First-principles data

Fe1 La1 Si3(100) surface [No. 107], t_film = 6.2 Å | PET-OMat-S (machine-learned potential) | surface energy γ: 1.22 J/m2
Ge1 Li2 O5 V1 [No. 129] | optB88-vdW | calculated largest eigenvalue gap in the neighborhood of the Fermi level: 2.009 eV | calculated HOMO-LUMO energy gap ΔEHL: 0.452 eV